## Sr2Mn3Bi2O2 [I4/mmm], (110) surface, ending in MnO2 (out of Mn2O2) over Sr2MnBi2
r²SCAN results
work function φ: 3.4 eV